{"compound": "Ni diffusion along the Σ11 (113)[1-10] symmetric tilt grain boundary in fcc Rh", "method": "GGA-PBEsol", "remark": "the same calculation in r2SCAN missed its lab check", "segregation energy, E_seg, with respect to the most stable bulk site in Rh (negative for attraction) [eV]": -0.10}
{"compound": "an O vacancy near the interface of HfSiO4 on Si(001)", "system": "7.1 Å into the amorphous HfSiO4 from interface 1, the upper (001) face of Si against HfSiO4, at a site bonded to 2 Hf + 1 Si", "method": "r²SCAN", "remark": "one site in one model; shallow levels aren't counted; a nearby site is lower; a lower state of another sort isn't counted; a lower structure may be missing", "thermodynamically stable charge state with the Fermi level at the Si valence band maximum [e]": 2, "thermodynamically stable charge state for EF at the Si CBM [e]": 0.00}
{"compound": "polar orthorhombic (Pca21) HfO2 with Ca on 3.12% of the cation sites and Mo on 3.12% of the cation sites", "system": "stress-free, one quasi-random Hf30CaMoO64 cell, uniform polarization reversal with the polar and spacer layers swapping roles", "method": "HSE06 on r²SCAN+rVV10 geometries", "remark": "not checked against measurements; may be too low, as this method's own top may lie elsewhere; another path to the same state is lower", "polarization switching barrier [meV per formula unit]": 29.0}
{"compound": "RbNbO3 in its defect-pyrochlore form", "system": "cell relaxed at zero pressure", "method": "LDA", "remark": "not checked against measurements; the perovskite cell is probably only metastable; the defect-pyrochlore cell's phonons weren't tested", "energy with the perovskite phase taken as zero [meV per formula unit]": 124.1}
{"compound": "bare tetragonal SrTiO3(001), TiO2-ended", "system": "ordered monolayer of the alcohol C4H10O (R-OH → RO* + H*, R = butyl, H* on a surface anion), coverage 3.3 molecules nm⁻², 1 per surface cell", "method": "r²SCAN+rVV10 on rev-vdW-DF2 geometries", "remark": "not checked against measurements", "monolayer formation energy per molecule from the uncoated substrate and the vapor (negative values favorable) [eV]": -1.91}
{"compound": "wurtzite Al0.67Sc0.33N(0001) grown on Mo(110) and capped with W(110), under short-circuit conditions", "system": "8 cation planes thick, ordered alloy with zigzag chains of the rarer cation, bcc Mo and bcc W strained to fit the film, abrupt single-domain model, at the top electrode", "method": "RPBE on r²SCAN+rVV10 geometries", "remark": "the same calculation in r2SCAN+rVV10 missed its lab check; includes any change in the interface's bonding", "n-type SBH difference between polarization states (away from minus toward the electrode) [eV]": -0.52}
{"compound": "Si2Cl6* dissociation to SiCl2SiCl3* + Cl* on the (111) face of Si-terminated NiSi2 carrying 5.2 CO per nm²", "system": "cell cross-section 1.15 nm^2", "method": "harmonic transition-state theory on rev-vdW-DF2", "remark": "this method missed its lab check on clean surfaces' barriers; the surface itself rearranges; may be too fast, as any rise to the separated fragments isn't counted", "log10 of the forward rate constant in s⁻¹ at 200 °C": 2.6, "log10 of the forward rate constant in s⁻¹ at 300 °C": 4.2, "log10 of the forward rate constant in s⁻¹ at 400 °C": 5.4, "log10 of the unblocked reaction probability per gas-surface encounter at 300 °C (no blocking by the layer)": -7.8}
{"compound": "the aqueous oxidation of the Si-Si bond of Si(OH)2-Si on an edge of a ten-atom cage cut from silicon and capped with H, as on a (100) face (a cluster model of silicon) by H2SO5", "system": "3 further explicit waters, etchant at 1 mol/L, its parts already together, multistep oxidation", "method": "r²SCAN-D4/SMD//B3LYP-D4", "remark": "this method missed its lab check; the change with temperature is unreliable", "log10 of the per-bond transition state theory rate in s⁻¹ at 80 °C with 1 M preformed etchant complex": 1.9, "log10 of the per-bond transition state theory rate in s⁻¹ at 130 °C with 1 M preformed etchant complex": 2.0}
{"compound": "polar orthorhombic (Pca21) Hf0.5Zr0.5O2 with Mg on 6.25% of the cation sites and compensating vacancies on 3.12% of the O sites", "system": "on a (111) polar-phase template at -2% epitaxial strain, in its own energetically favored orientation, one Hf15Zr15Mg2O62 quasirandom configuration", "method": "r²SCAN+rVV10", "effective coordination number of O": 3.4, "mean O bond length [Å]": 2.117}
{"compound": "c-boron monoarsenide", "system": "Ti_B center, charge state -1, 2 unpaired electrons, off-site Ti resembling a vacancy-interstitial pair, free-carrier scattering neglected, defect concentration 1 × 10²⁰ cm⁻³, 300 K, RTA", "method": "PBEsol (partly with r²SCAN force constants) + T-matrix and Boltzmann transport", "remark": "the same calculation in r2SCAN missed its lab check on dopants that give free carriers; leaves out scattering by the defect's spin or reorientation; from a small supercell, whose images affect the defect strongly; sensitive to a small gap between the defect's levels", "frequency at which the cumulative κL reaches 50% of its total [THz]": 1.2, "phonon mean free path at 50% cumulative thermal conductivity [nm]": 2700}
{"compound": "hydrogen interstitial (H_i) in the vicinity of the monolayer MoS2/a-SiO2 interface", "system": "5.1 Å inside a-SiO2 from interface 2, coordinated by 1 O (q = +1) or 1 Si (q = -1)", "method": "TASK", "remark": "one site in one model; its depth differs with its charge; the same calculation in HSE06 missed its lab check", "ε(+1/-1) − E_VBM (monolayer MoS2) [eV]": 1.73}
{"compound": "one Re atom on free-standing monolayer 1H-WSe2 with O in place of one Se of the upper face", "method": "rev-vdW-DF2 on r²SCAN+rVV10 geometries", "remark": "the same calculation in r2SCAN+rVV10 missed its lab check", "ETS − E_free atom for penetration through the sheet [eV]": -1.41, "energy change from an adatom on the pristine sheet to the transition state for crossing the sheet [eV]": -0.46}
{"compound": "indium monophosphide (InP)", "space_group": "F-43m", "system": "ordered alloy with Mn substituting for 1 of 8 In atoms, electrically neutral F-43m cell of In7MnP8, tensile test along [111], fully relaxed apart from the imposed strain", "method": "HSE06 on r²SCAN geometries", "remark": "not checked against measurements; a rough estimate, from a coarse k-mesh; earlier instabilities weren't tested", "ideal tensile strength estimated at the r2SCAN peak strain [GPa]": 13.3}
{"compound": "In on Al's site near the interface of amorphous Al2O3 on amorphous In3GaZn2O8", "system": "1.1 Å into the amorphous Al2O3 from interface 2, at a site bonded to 4 O, Fermi level at the VBM of amorphous In3GaZn2O8, against tetragonal In and fcc Al", "method": "HSE06", "remark": "one site in one model; a hybrid's energy for a metal is a doubtful reference; not checked against measurements", "formation energy of the defect with charge q = 0 [eV]": 3.77}
{"compound": "amorphous In-Ga mixed oxide with a molar In-to-Ga ratio of 2:1", "system": "Ga atom (neighbours O at 1.81, 1.87, 1.88 and 1.94 Å; nearest metal Ga at 2.89 Å; 2.6 Å from the defect) at an O vacancy (charge +2; the missing O was bonded to 2 In and 1 Ga; nearest metals Ga at 2.6 Å, In at 2.6 Å, In at 2.8 Å, In at 3.2 Å and In at 3.4 Å)", "method": "r²SCAN ΔSCF", "remark": "not checked against measurements; a learned potential made the glass; includes a lasting rearrangement of the glass; without the cell's charged background, about 0.2 eV higher per unit of positive charge", "Ga 2p BE shift vs. mean Ga BE of the defect-free film [eV]": 0.36}
{"compound": "Si on Ga's site with added H near the interface of SiO2 on the polar faces of GaN", "system": "Ga-face GaN(0001)/SiO2, interface no. 1, 3.3 Å on the GaN side", "method": "HSE06", "remark": "one site in one model; not checked against measurements", "binding energy of H relative to a free H atom (positive if bound), charge state 0 before and after binding [eV]": 1.25, "E_bind(H) (relative to the isolated atom, εF at the VBM of GaN, positive if exothermic) [eV]": 3.27, "hydrogen binding energy referenced to the isolated atom (Fermi energy at the center of the GaN bandgap, positive if favorable) [eV]": 1.67, "binding energy relative to an isolated H atom with the Fermi level at the conduction band minimum of GaN (positive = bound) [eV]": 1.25}
{"compound": "reaction Ti(N(CH3)2)2Cl2* → Ti(CH3NCH2)(N(CH3)2)Cl2* + H* on Al-terminated Al3Ti(110) precovered with 5.0 C2H5 per nm²", "system": "cell cross-section 1.4 nm^2", "method": "RPBE//rev-vdW-DF2", "remark": "the barrier may be too high, as the path starts above the reactants' lowest state; the program warned about an electronic state; the layer rearranges into a higher form than its reference, and a lower one may exist; it binds differently on the clean surface", "transition-state destabilization relative to the clean surface, both energies referenced to the gas (positive = less stable) [eV]": 1.51}
{"compound": "amorphous In-Ga mixed oxide with a molar In-to-Ga ratio of 1:1", "system": "O atom (bonded to 1 In and 2 Ga; 2.39 Å from the defect) at interstitial H (charge +1; as a hydroxyl; nearest metals In at 2.5 Å, Ga at 2.5 Å, Ga at 2.7 Å, Ga at 3.1 Å and Ga at 3.1 Å)", "method": "HSE06 on r²SCAN geometries", "remark": "such values missed their lab check; a learned potential made the glass; includes a lasting rearrangement of the glass", "oxygen-17 quadrupolar coupling C_Q [MHz]": 3.76}
{"compound": "amorphous Ga-Zn mixed oxide with a molar Ga-to-Zn ratio of 1:1", "system": "O atom (bonded to 1 Ga and 2 Zn at 1.85 to 1.89 Å), pristine structure from quench run 3", "method": "r²SCAN with semicore states", "remark": "such values missed their lab check; a learned potential made the glass", "oxygen-17 quadrupolar coupling C_Q [MHz]": 3.57}
{"compound": "decomposition of surface-bound N2O to surface-bound NO and N on Mo(110) with 2.7 coadsorbed CH2CHCH2 per nm²", "system": "cell cross-section 1.12 nm^2", "method": "RPBE//rev-vdW-DF2", "remark": "the clean surface's value is doubtful", "transition-state destabilization relative to the clean surface, both energies referenced to the gas (positive = less stable) [eV]": -0.10}
{"compound": "alpha-cristobalite SiO2 (101) surface carrying 4.9 × 10¹⁴ single silanols/cm²", "system": "band of the O-H stretch of OH bonded to Zr (the 3rd highest in wavenumber of 3 such; one mode per cell) at the reacting site before the step Zr-O-H* + HfCl4 → Zr-O-HfCl3* + HCl (earlier: ZrCl4 binds at O-H and loses Cl as HCl, then H2O replaces the grafted group's Cl with OH, releasing HCl (three times)), supercell cross-section 1.6 nm²", "method": "GGA-PBEsol", "remark": "not checked against measurements", "IR intensity per cell with the field normal to the surface [km/mol]": 20}
{"compound": "4H-SiC(0001), with one OH on each top Si atom", "system": "band of the Si-O stretch of OH bonded to Si (3 modes per cell) at the reacting site before the step O-H* + SiMe3(NMe2) → O-SiMe3* + HNMe2, 1.0 nm² cell", "method": "GGA-PBEsol", "remark": "not checked against measurements; an idealized termination; rough, from few k-points", "in-plane IR intensity per cell (x + y) [km/mol]": 49}
{"compound": "Al2O3(0001) (α phase, clean surface)", "system": "surface Al atom (bonded to 3 O, and to F of the adsorbate; 0.4 Å above the adsorbate-free surface's top heavy atom) beside reacted SF4 (split into F3S (on O) and F (on Al)), θ = 0.73 nm⁻²", "method": "HSE06 ΔSCF on r²SCAN+rVV10 geometries", "remark": "its lab check passed, but had no case like this; other products may be lower", "binding energy offset of the aluminum 2p3/2 photoemission peak from the substrate's own peak [eV]": -0.60}
{"compound": "wurtzite-structured ZnO(10-10) with no adsorbates", "system": "reaction ZnEt* → Zn* + Et* (further dissociation; following ZnEt2 → ZnEt* + Et*; the grafted Zn is bonded to one O of the surface), periodic surface cell, 1.34 nm²", "method": "transition-state theory on RPBE//r²SCAN+rVV10", "remark": "not checked against measurements; a lower path may exist", "log10 of the rate constant in s⁻¹ at 100 °C": -12.9, "log10 of the rate constant in s⁻¹ at 200 °C": -7.5, "log10 of the rate constant in s⁻¹ at 300 °C": -4.0, "log10 of the rate constant in s⁻¹ at 400 °C": -1.5}